Simulation summary

## NbTaBa$_2$O$_7$ in Amm2
DFT-HSE06 results
calculated smallest direct gap: 4.055 eV

## As5P3 in P1, P1 order with 42% unlike pairs
HSE06+D3(BJ) results
remark: doubtful: it includes the strain energy of another functional's geometry
energy relative to the P1 order with 75% unlike pairs: -13.49 meV/atom

## Bi$_3$CuO$_6$ in P2/m
DFT-r2SCAN results
lattice constant a: 3.966 Å
lattice constant b: 5.572 Å
lattice constant c: 6.768 Å
density: 8.944 g/cm³
mean distance to the nearest neighbour: 2.067 Å
β of the conventional cell: 102.5 °

## FeMoV$_6$ in Pm$\bar{3}$
DFT-PBEsol results
calculated band gap: 0.00 eV

## SnSi$_2$O$_6$ in C222, P2 chemical order, 67% hetero-pairs
DFT-r2SCAN results
density: 3.073 g/cm³
mean distance to the nearest neighbour: 1.645 Å
lattice constant a: 5.427 Å
lattice constant b: 9.005 Å
lattice constant c: 11.98 Å

## 2H-CrCuO$_2$, parallel spin alignment
DD-PBE0 results
calculated band gap: 2.50 eV
measured: CrCuO2 (R-3m): band gap 3.2 eV

## Pt$_3$Ti$_2$S$_3$Se$_7$ in P3m1, 3 GPa
r2SCAN+D3(BJ) results
change in volume: -6.850 %

## SbSe$_2$ in C2/m, -2% biaxial strain parallel to (001)
PET-OMAD-S+D3(BJ) (machine-learned potential) results
volume: 23.9 Å³/atom

## C49 ZrSi$_2$, +2% biaxial strain parallel to (010)
DFT-PBEsol results
density of states within about 0.2 eV of the Fermi level: 0.245 states/eV per atom
energy relative to the unstrained cell: 11.88 meV/atom
mean in-plane stress, positive in tension: 5.683 GPa

## ilmenite-type ZnSiO3 in R-3, -1% biaxial strain in the (10-10) plane
DFT-HSE06 results
calculated smallest direct gap: 6.249 eV
energy relative to the unstrained cell: 2.425 meV/atom
mean in-plane stress, positive in tension: -4.100 GPa

## SiF2O3S2 in P3121
r2SCAN+D3(BJ) results
mean electron effective mass: 1.93 m_e

## Al$_6$Ba$_5$ in P$\bar{6}$m2
PET-OMat-S (machine-learned potential) results
formation energy: -0.21 eV/atom